First-principles data

Within PET-MAD-S 1.6+D3(BJ) (machine-learned potential), ordered InTe₀.₂₅S₀.₇₅ [Pm] is found to have a bulk modulus of 31 GPa. Co₄GaInY₄ [P4/m] was studied in PET-OMat-S (machine-learned potential), where its bulk modulus equals 82 GPa. Within LDA, Cr₃MnPt₁₂ [Im3̄m] is found to have a bulk modulus of 282 GPa. When NV (B1, Fm-3m) is measured, the bulk modulus is 268 GPa (film on MgO substrate, may not reflect bulk value). Within r²SCAN, WC-type NV is found to have a bulk modulus of 357 GPa. Within PET-OMAD-S (machine-learned potential), Li2PbS2Se [Cmc21] is found to have a bulk modulus of 29 GPa. Within MACE-MPA-0 (machine-learned potential), LiInSe2 [I41/amd] is found to have a bulk modulus of 35 GPa. Within GGA-PBEsol, Nb₂Si₂W [P4/mbm] is found to have a bulk modulus of 227 GPa. Within GGA-PBEsol, Ag₃Hf₃HgMg₂Ti₃ [Cmm2] is found to have a bulk modulus of 97 GPa. Within MACE-MPA-0 (machine-learned potential), Fe₇PdPt₆ [P4/mmm] is found to have a bulk modulus of 199 GPa. Experiment gives AlSb (F-43m) a bulk modulus of 59.2 GPa. Within optB88-vdW, B3 AlSb is found to have a bulk modulus of 48 GPa. Within GGA-PBEsol, Nb₄PtTa₅ [P4/mmm] is found to have a bulk modulus of 209 GPa. Within PET-MAD-S 1.6+D3(BJ) (machine-learned potential), FrYS2 [R-3m] is found to have a bulk modulus of 42 GPa. Within GFN1-xTB (tight binding), Ga3Al5P5As3 [Cm] is found to have a bulk modulus of 66 GPa. AlCNbZr [P3̄m1] was studied in GGA-PBEsol, where its bulk modulus equals 155 GPa. CaCuScSe₃ [P2₁/m] was studied in MACE-MPA-0 (machine-learned potential), where its bulk modulus equals 50 GPa. Within GGA-PBEsol, F₆GaHgTl [P312] is found to have a bulk modulus of 33 GPa.